First-principles data

When trigonal CdZn2SeTe2 in P3m1, #156 is calculated with PBEsol, the C44 is 17.06 GPa, the ν_VRH is 0.324, the longitudinal wave speed c_L in a polycrystal is 3.643 km/s, the polycrystalline transverse sound velocity is 1.861 km/s and the elastic Debye temperature θ_D is 204.3 K. When hexagonal NaNbS2 in P63/mmc, #194 (on the lattice of NaNbSe2) is calculated with PET-OMat-S (machine-learned potential), the C44 is 18.73 GPa.